{"compound": "gaseous MoCp", "system": "name: (cyclopentadienyl)molybdenum", "method": "r²SCAN-D4//ωB97X-D3(BJ)", "adiabatic electron affinity Eea [eV]": 1.06}
{"compound": "[Fe(C2H4NO2)2(H2O)2] (solvent: water)", "system": "octahedral, quintet, ligand bound by 2 amine N and 2 carboxyl O; ligand, in any protonation state: glycinate", "method": "B3LYP-D4/C-PCM with no outer waters", "O-H bond distance (most positive H) [Å]": 0.970, "ZPE correction [kJ mol⁻¹]": 492.3, "number of atoms directly bonded to the iron atom": 6}
{"compound": "gas-phase oxidative addition Ru(cymene) + CH3OH → RuH(cymene)(CH3O)", "system": "cymene: p-cymene", "method": "ωB97X-D3(BJ)", "Hirshfeld charge on Ru in the product [e]": 0.35}
{"compound": "fluorinated monoclinic HfO2(001), with 7.6 bridging F per nm²", "system": "surface O atom (bonded to H and 2 Hf; 0.1 Å below the adsorbate-free surface's top heavy atom) beside reacted HBr (split into Br (on Hf) and H (on O)), coverage 0.95 per nm²", "method": "r²SCAN+rVV10", "remark": "one of several forms of this termination; the surface is metastable, as it has a lower form; other products may be lower", "bond distance R(O–H) [Å]": 0.97, "O-Hf bond length (min) [Å]": 2.08, "length of the longest oxygen–hafnium bond [Å]": 2.11}
{"compound": "isolated Zn atom adsorbed at the B-type ledge of Pd(111) (triangular microfacet geometry)", "method": "r²SCAN+rVV10", "remark": "this method missed its lab check on barriers; the slab's magnetism may be an artefact", "Ea for hopping on the upper terrace [eV]": 0.135, "diffusion barrier for hopping along the lower step edge [eV]": 0.314, "step-descent barrier by hopping, from the upper step edge [eV]": 0.446, "Ehrlich-Schwoebel (ES) barrier, hopping mechanism, as descent saddle minus terrace saddle [eV]": 0.349, "downhill exchange barrier at the step, from the upper edge [eV]": 0.265, "ES barrier for descent by exchange, E_saddle(step) − E_saddle(terrace) [eV]": 0.168}
{"compound": "CaF2", "space_group": "Fm-3m", "system": "Br on F's site", "method": "r²SCAN", "d_min(Br–Ca), q = -1 [Å]": 2.62, "off-center displacement of Br (charge state -1) [Å]": 0.27}
{"compound": "amorphous In-Ga-Zn oxide (In:Ga:Zn = 2:3:1)", "system": "O atom (bonded to 2 Ga and 1 Zn; 3.29 Å from the defect) at an O vacancy holding one H (charge +1; as H on metal; the missing O was bonded to 3 In and 1 Ga; nearest metals In at 2.3 Å, In at 2.4 Å, Ga at 2.4 Å, In at 2.5 Å and Ga at 2.8 Å)", "method": "r²SCAN", "remark": "such values missed their lab check; a learned potential made the glass", "oxygen-17 quadrupolar coupling C_Q [MHz]": 5.62, "η (EFG)": 0.54}
{"compound": "chlorotrimethylsilane on the clean Cu(110) surface", "system": "molecular adsorption, coverage 0.93 nm⁻²", "method": "r²SCAN+rVV10", "shortest bond from adsorbate Cl to surface Cu [Å]": 2.42, "largest change in Si-Cl bond length on adsorption [Å]": 0.050}
{"compound": "diamond-cubic germanium", "system": "S_{Ge}–In_{Ge} pair, at the measured lattice, charge 0, spin 1/2, about C3v symmetry, nucleus: S with 3 Ge at 2.47 to 2.48 Å and 1 In at 2.65 Å, part of the defect, 2.47 Å from the atom with the most spin", "method": "HSE", "remark": "the cell is far too small for this state; sensitive to the k-mesh", "CQ(³³S) [MHz]": 12.9, "quadrupole asymmetry parameter": 0.00, "site spin magnetisation (Voronoi-cell integration) [electrons]": 0.053, "l = 0 projected spin population in the atom's PAW sphere [electrons]": 0.048, "p-projected spin magnetization within the atom's PAW sphere [electrons]": -0.012, "d-orbital spin population in the atom's PAW sphere [electrons]": 0.004}
{"compound": "a single Mn adatom on bare TiC(100)", "method": "transition-state theory on RPBE with r²SCAN+rVV10's prefactor", "remark": "the same calculation in r2SCAN+rVV10 missed its lab check on barriers; functionals disagree on its spin", "adatom hop rate per path along the easy diffusion direction at 25 °C [s⁻¹]": 7.9e+08, "adatom hop rate per path along the easy diffusion direction at 100 °C [s⁻¹]": 3.4e+09, "adatom hop rate per path along the easy diffusion direction at 250 °C [s⁻¹]": 1.8e+10, "adatom hop rate per path along the easy diffusion direction at 400 °C [s⁻¹]": 4.4e+10}
{"compound": "Si2N2O on Si(001)", "system": "Si dangling bond (backed by three Si, a centre of the Pb family) with N in place of the Si near the interface, z = 0.9 Å into Si, with z = 0 at interface 1", "method": "HSE", "remark": "one site in one model; this method missed its lab check", "isotropic 29Si hyperfine splitting constant of the atom bearing the most spin density, in the +1 charge state [MHz]": -76.4}
{"compound": "an extra Ta atom in amorphous Al2O3", "system": "charge +3, Fermi level at mid-gap, mean over cells' lowest sites", "method": "r²SCAN+rVV10 on r²SCAN geometries", "remark": "not checked against measurements; a learned potential made the glass", "E_sol vs. bulk Ta [eV]": 1.20, "formation energy with μ_Ta set to the energy of an isolated Ta atom [eV]": -7.10}
{"compound": "alpha-quartz silicon(IV) oxide", "system": "Ge_{Si}–Ga_{Si} pair, charge +1, spin 1, about C1 symmetry, nucleus: Ge with 4 O at 1.70 to 1.83 Å, part of the defect, 1.83 Å from the atom with the most spin", "method": "PBEsol on HSE06 geometries", "remark": "not a gapped ground state in this method", "⁷³Ge quadrupolar coupling constant [MHz]": -36.3, "site spin magnetisation (Voronoi-cell integration) [electrons]": -0.007}
{"compound": "H abstraction from CH3OH* forming CH3O* and H* on Ir(111) functionalized with 3.1 acac per nm²", "system": "1.61 nm² cell, acac: acetylacetonate", "method": "rev-vdW-DF2", "remark": "this method missed its lab check on clean surfaces' barriers; the layer has a lower arrangement that the search missed; the layer rearranges into a higher form than its reference, and a lower one may exist; the search may have missed a lower arrangement of the layer", "activation barrier relative to the adsorbed reactant [eV]": 0.90, "saddle-point energy with respect to the gaseous reactant [eV]": 0.47}
{"compound": "amorphous In-Ga-Zn-O (In:Ga:Zn = 3:1:1)", "system": "In atom (with a share of the trapped electrons; neighbours O at 2.14, 2.27, 2.28, 2.37 and 2.38 Å; nearest metal Zn at 2.76 Å; 1.83 Å from the defect) at an O vacancy (charge 0; the missing O was bonded to 2 In and 2 Zn; nearest metals Zn at 1.6 Å, Zn at 1.8 Å, In at 1.8 Å, In at 2.5 Å and Zn at 3.7 Å)", "method": "HSE06 ΔSCF on r²SCAN geometries", "remark": "not checked against measurements; a learned potential made the glass", "EB(In 3d) − ⟨EB(In 3d, defect-free film)⟩ [eV]": -0.20}
{"compound": "surface step Ti(CH3)Cl3* + H* ⟶ Ti(CH3)Cl2* + HCl* on Al3Ti(110) terminated by Al", "method": "optB88-vdW//rev-vdW-DF2", "remark": "this method puts whole depositions too far uphill", "reaction energy with each species adsorbed separately [eV]": 1.75}
{"compound": "SiH2Br2 + BH3 → SiH3Br + BH2Br (gas-phase ligand exchange)", "method": "transition-state theory with Eckart tunneling on PW6B95-D3(BJ)//ωB97X-D3(BJ)", "remark": "not checked against measurements", "base-10 logarithm of the limiting high-pressure rate constant k∞ in cm³ molecule⁻¹ s⁻¹ at 100 °C": -17.7, "base-10 logarithm of the limiting high-pressure rate constant k∞ in cm³ molecule⁻¹ s⁻¹ at 200 °C": -16.8, "base-10 logarithm of the limiting high-pressure rate constant k∞ in cm³ molecule⁻¹ s⁻¹ at 300 °C": -16.1, "base-10 logarithm of the limiting high-pressure rate constant k∞ in cm³ molecule⁻¹ s⁻¹ at 400 °C": -15.7}
{"compound": "rutile SnO2", "space_group": "P42/mnm", "system": "Ni on Sn's site, net spin 3 μB at charge -1 and 2 μB at charge -2", "method": "r²SCAN", "remark": "the spin is unsure; this method missed its lab check", "transition level ε(1-/2-) measured from the VBM [eV]": 1.52, "transition level ε(1-/2-) measured down from the CBM [eV]": 0.26}
{"compound": "N diffusion along the coincidence interface of Mo(110) with Ru(0001)", "system": "matched at 15:16 surface cells, rotated by 24.7°, Ru strained by 3% and 0.9%", "method": "GGA-PBEsol", "remark": "the same calculation in r2SCAN missed its lab check; an idealized interface", "segregation energy relative to the most stable site in bulk Mo (negative = favourable) [eV]": -0.83}
{"compound": "Hf–Hg pair (neutral atoms, isolated)", "system": "lowest-energy state found, zero impact parameter, as a function of c.m. collision energy", "method": "scalar-relativistic MP2", "remark": "not checked against measurements; lacks spin-orbit coupling, which matters here", "apsis of the collision at 1 eV [Å]": 2.279, "apsis of the collision at 3 eV [Å]": 2.087, "apsis of the collision at 10 eV [Å]": 1.821, "apsis of the collision at 30 eV [Å]": 1.547, "apsis of the collision at 100 eV [Å]": 1.254, "apsis of the collision at 300 eV [Å]": 1.009}
{"compound": "GaPtSc", "space_group": "Pnma", "system": "J ∥ [100] on (011), single crystal, Fuchs-Sondheimer-type diffuse surfaces with p = 0", "method": "r²SCAN + a Boltzmann size-effect model", "remark": "not checked against measurements; its bulk resistivity comes from a calculation that missed its lab check", "ρ_film (5 nm, 295 K) [micro-ohm cm]": 29.1, "ρ_film (10 nm, 295 K) [micro-ohm cm]": 25.4, "ρ_film (20 nm, 295 K) [micro-ohm cm]": 23.6}
{"compound": "In-doped Pbcn HfO2 (6.25 cat.% In) with compensating O vacancies on 1.56% of O sites", "system": "epitaxial constraint: polar phase (001), biaxial strain -2%, orientation of lowest energy for this phase, 1 SQS, Hf30In2O63", "method": "GGA-PBEsol", "remark": "not checked against measurements", "energy relative to the polar orthorhombic Pca2_1 film [meV per formula unit]": 38.7}
{"compound": "amorphous Ga2O3", "system": "O atom (bonded to 3 Ga; 3.82 Å from the defect) at an O vacancy (charge 0; the missing O was bonded to 3 Ga; nearest metals Ga at 1.6 Å, Ga at 1.6 Å, Ga at 2.7 Å, Ga at 3.1 Å and Ga at 3.6 Å)", "method": "r²SCAN", "remark": "such values missed their lab check; a learned potential made the glass", "oxygen-17 quadrupolar coupling C_Q [MHz]": 6.39, "η (EFG)": 0.69}
{"compound": "CH3CH2I(ads) on Ru(0001) at a preadsorbed p-cymene coverage of 0.6 nm⁻²", "system": "1.59 nm² cell, cymene: p-cymene", "method": "RPBE//rev-vdW-DF2", "remark": "the same calculation in rev-vdW-DF2 missed its lab check on clean surfaces", "energy of adsorption (negative = exothermic) [eV]": -0.28}
{"compound": "the gas-phase silylation Co(EtCp)2 + SiH4 → Co(EtCp)(SiH3) + EtCpH", "system": "EtCpH: 1-ethylcyclopentadiene", "method": "ωB97X-D3(BJ)", "reaction entropy change ΔS at 298 K and a pressure of 1 bar [J/(mol K)]": 82.8, "change in zero-point energy on reaction [kJ mol⁻¹]": 4.8}
{"compound": "hexagonal 4H-SiC(11-20), initially bare, with H adsorbed at 14.9 per nm²", "system": "reaction H(g) → H(surface), 1.07 nm^2 surface supercell", "method": "r²SCAN+rVV10", "remark": "this method missed its lab check on metals", "average ΔE of reaction over the coverage range from zero to the present coverage [eV]": -3.64}
{"compound": "a-InGaO (In:Ga = 1:1)", "system": "O atom (bonded to 1 In and 2 Ga; 2.47 Å from the defect) at an O vacancy (charge +2; the missing O was bonded to 1 In and 3 Ga; nearest metals Ga at 2.2 Å, Ga at 2.3 Å, Ga at 2.3 Å, In at 2.7 Å and Ga at 3.0 Å)", "method": "r²SCAN", "remark": "such values missed their lab check; a learned potential made the glass", "oxygen-17 quadrupolar coupling C_Q [MHz]": 4.35, "η (EFG)": 0.66}
{"compound": "the gas-phase protolysis W((CH3)3CN)2(N(CH3)2)2 + HCOOH → W((CH3)3CN)2(N(CH3)2)(HCOO) + HN(CH3)2", "method": "r²SCAN-D4//ωB97X-D3(BJ)", "remark": "the same calculation in ωB97M-V missed its lab check on activation energies; the saddle lies below the separated products; a lower saddle may exist", "activation enthalpy at 298 K relative to the separated reactants on the singlet surface [kJ mol⁻¹]": -44.9}
{"compound": "cubic gallium(III) antimonide", "system": "Cl_{i} migration, path: the lowest for long-range travel, charge -1", "method": "GGA-PBEsol", "remark": "a rival form or path lies close; not checked against measurements", "minimum eigenvalue of ΔPij = Pij(saddle) − ⟨Pij(ground state)⟩, averaged over orientations, P being the elastic dipole tensor (positive for expansion) [eV]": -9.3, "ΔP2 (ΔP1 ≤ ΔP2 ≤ ΔP3), principal values of the saddle-point elastic dipole minus the orientation-averaged ground-state dipole, positive = expansive [eV]": 4.5, "largest eigenvalue of ΔPij = Pij(saddle) − ⟨Pij(ground state)⟩ averaged over orientations (positive for lattice expansion) [eV]": 4.5}
{"compound": "rutile germanium(IV) oxide", "space_group": "P4_2/mnm", "system": "Ga_{Ge} center, net magnetization 1 μB (q = 0), 0 μB (q = -1)", "method": "DD-r²SCAN", "remark": "the carrier changes its orbital on the way; such barriers missed their lab check, and real ones can be far lower", "classical electron capture barrier at charge 0 from the configuration coordinate diagram [eV]": 1.19}
{"compound": "elementary step CC(O)CHCO* + * → OCCHCO* + C* on Rh(100)", "method": "harmonic transition-state theory on rev-vdW-DF2", "remark": "this method missed its lab check on barriers", "lg(k_fwd/s⁻¹) at 200 °C": 5.5, "lg(k_fwd/s⁻¹) at 300 °C": 7.0, "lg(k_fwd/s⁻¹) at 400 °C": 8.0, "log10 of the backward rate constant in site⁻¹ s⁻¹ at 300 °C and unit coverages": 1.2}
{"compound": "MoP (molybdenum monophosphide)", "space_group": "P-6m2", "system": "freestanding (10-10) thin film (t = 0.84 nm), 6 atomic planes, different top and bottom terminations (top: P), ordered array of 9.7 O adatoms per nm² on the upper surface", "method": "PBEsol on rescaled r²SCAN geometries", "N(EF) per atom of the conductor [states/(eV atom)]": 0.457}